{"formula": "Pt8Re", "sg": "I4/mmm", "xc": "optB86b-vdW+SOC", "DOS near EF (about ±0.2 eV) [states/eV per atom]": 1.174}
{"formula": "ZrYBa2O6", "sg": "C2/m", "case": "biaxial ε∥ = +2.4%, (001) plane", "xc": "DFT-PBEsol", "DOS near EF (about ±0.2 eV) [states/eV per atom]": 1.052, "elastic strain energy [meV atom⁻¹]": 9.977, "average of the two in-plane principal stresses (tension taken as positive) [GPa]": 4.306}
{"formula": "Eu4SSe2Te", "sg": "Cmmm", "xc": "LDA+U", "DOS near EF (about ±0.2 eV) [states/eV per atom]": 0.039, "DOS spin polarization near EF [%]": 99.18, "highest spin moment of any atom [Bohr magnetons]": 6.737}
{"formula": "Rh3ScB2", "sg": "P6/mmm", "case": "shear strain of +3% between the [0001] and [1-100] directions", "xc": "DFT-r2SCAN", "DOS near EF (about ±0.2 eV) [states/eV per atom]": 0.392, "elastic strain energy [meV atom⁻¹]": 3.982, "shearing stress (τ) [GPa]": 3.382}
{"formula": "A15 Fe", "sg": "Pm-3n", "case": "biaxial ε∥ = +2.4%, (001) plane", "xc": "PBEsol+SOC", "DOS near EF (about ±0.2 eV) [states/eV per atom]": 1.140, "highest atom-resolved orbital moment mL in absolute value [Bohr magnetons]": 0.049}
{"formula": "Nd3SrN", "sg": "Pm-3m", "xc": "LDA+U", "DOS near EF (about ±0.2 eV) [states/eV per atom]": 1.179, "DOS spin polarization near EF [%]": -12.30, "highest spin moment of any atom [Bohr magnetons]": 3.016}
{"formula": "Co2MoW3", "sg": "Fmm2", "xc": "DFT-r2SCAN", "DOS near EF (about ±0.2 eV) [states/eV per atom]": 0.819, "direction-averaged ωp [eV]": 3.618, "mean ρ0 × λ over crystal directions [10⁻¹⁶ Ω m²]": 11.13}
{"formula": "Ga2Pd2MgCa", "sg": "P-3m1", "xc": "DFT-r2SCAN", "DOS near EF (about ±0.2 eV) [states/eV per atom]": 0.383, "direction-averaged ωp [eV]": 6.023, "ωp (basal plane) [eV]": 6.762, "bare c-axis plasma frequency ωp,c [eV]": 4.168, "mean ρ0 × λ over crystal directions [10⁻¹⁶ Ω m²]": 12.12, "in-plane ρ0 × λ (⊥ c) [10⁻¹⁶ Ω m²]": 9.937}